When CdHfZn (space group I4mm) is calculated with GGA-PBEsol, the enthalpy of formation is -0.1 eV/atom.
When LiTlMoF₆ (space group P312) is calculated with r²SCAN+rVV10, the enthalpy of formation is -2.7 eV/atom.
We ran HSE06 on InGa₃N₃As (space group Cm) and found that its enthalpy of formation is 0.0 eV/atom.
When Ti6In2C (space group P4/mmm) is calculated with GGA-PBEsol, the enthalpy of formation is -0.4 eV/atom.